First-principles data

formula & symmetry & system & method & remark & highest atom-resolved magnetic moment [Bohr magnetons] \\
\hline
molybdenum phosphide MoP & P-6m2, No. 187 & free-standing 1.13 nm thick (11-20) film, 7 layers of atoms, upper face decorated with ordered oxygen adatoms at an areal density of 5.6 nm⁻² & RPBE on rescaled r2SCAN geometries & functionals differ widely on its moments & 0.00 \\